First-principles data

Se2V in R3m, #160, 2D sheet, 3 layers thick / HISS (remark: doubtful) / IP: 6.45 eV
(11-20) MoO2Sc surface in R-3m, #166, 6.0-Å-thick slab / r2SCAN meta-GGA / IP: 1.81 eV
(100) BiCuF2S surface in Cmcm, #63, 7.7-Å-thick slab / HSEsol / IP: 6.54 eV
(100) Cl2H2MnO surface in Pnma, #62, 13.3-Å-thick slab / HSE06 hybrid DFT / IP: 6.89 eV
S4TeZr in C2/m, #12, 2D sheet, 1L / r²SCAN+D3(BJ) / IP: 6.20 eV
(11-20) Cl4HNa5 surface in R-3m, #166, 5.8-Å-thick slab / PBEsol+D3 / IP: 4.44 eV
HgZn3S3Se in R3m, (11-20) surface, 9.8 Å film / HSE06 hybrid DFT / IP: 6.39 eV
(010) ordered Ba0.5Ca0.5O surface in Pnma, #62, 9.2-Å-thick slab / r²SCAN+rVV10 / IP: 2.75 eV
(110) F8Fe2Hf surface in I-42m, #121, 3.5-Å-thick slab / PBEsol+U (remark: doubtful: the run may have ended in a false, metastable or unconverged electronic or spin state) / IP: 6.54 eV
InGa3AsSb3 in R3m, (11-20) surface, 6.5 Å film / HSE06 hybrid DFT / IP: 5.08 eV
(010) AuLaSSrTe2 surface in Cmcm, #63, 21.6-Å-thick slab / PBEsol+D3(BJ) / IP: 3.50 eV
(11-20) Li2S surface in P63/mmc, #194, 7.8-Å-thick slab / DFT-LDA / IP: 5.25 eV
(100) Br4Cs2Pb surface in C2/m, #12, 6.2-Å-thick slab / TASK / IP: 5.34 eV
(010) CdMgSSe surface in Pm, #6, 18.7-Å-thick slab / DFT-LDA / IP: 6.08 eV
(010) Ge2Sb2SeTe4 surface in Cm, #8, 8.9-Å-thick slab / GGA-PBEsol / IP: 4.60 eV
(010) O7Sc2V2 surface in C2/m, #12, 4.4-Å-thick slab / r²SCAN+SOC / IP: 2.81 eV
In2Te5(II), 2D sheet, 3 layers thick / HSE06+D3(BJ) / IP: 5.40 eV
(100) AlCsH2 surface in Cmcm, #63, 5.9-Å-thick slab / r²SCAN+SOC / IP: 1.75 eV
(110) Ca3Se4Sn surface in P4/mmm, #123, 8.8-Å-thick slab / SCAN+rVV10 / IP: 4.11 eV
(10-10) BaIrO3 surface in P63mc, #186, 9.9-Å-thick slab / HISS / IP: 4.25 eV
(001) AlP3Si surface in Pnma, #62, 6.1-Å-thick slab / HSE12s / IP: 5.59 eV
S2Sb, 2D sheet / r2SCAN meta-GGA / IP: 5.04 eV
(11-20) Cl6InMgV surface in P312, #149, 12.6-Å-thick slab / r2SCAN meta-GGA / IP: 6.29 eV
Ag2Cu2O6Te, (010) surface slab, ~9 Å thick, indexed on the ordered crystal's axes, outermost Cu replaced by Zn / HSE06 hybrid DFT / IP: 5.63 eV
(11-20) ordered Li3As0.5Sb0.5 surface in P-6m2, #187, 9.0-Å-thick slab / mBEEF / IP: 4.26 eV
(010) BiSb3Te6 surface in P21/m, #11, 8.5-Å-thick slab / GGA-PBEsol / IP: 4.86 eV
RbIO2F2 in Pca21, (100) surface, 8.4 Å film / r²SCAN+rVV10 / IP: 6.62 eV
(11-20) CsTeTl surface in P3m1, #156, 9.9-Å-thick slab / HSE06 hybrid DFT / IP: 3.83 eV
(11-20) Pb3SSn2Te4 surface in R3m, #160, 8.9-Å-thick slab / DFT-LDA / IP: 4.80 eV
(010) Al2AsGa2Sb3 surface in Cm, #8, 8.5-Å-thick slab / GGA-PBEsol / IP: 4.82 eV
Ga3Al2P3Sb2 in R3m, (11-20) surface, 6.1 Å film / DFT-LDA / IP: 5.26 eV
SrHN in Cmcm, (110) surface, 12.0 Å film / HSE06 hybrid DFT / IP: 3.42 eV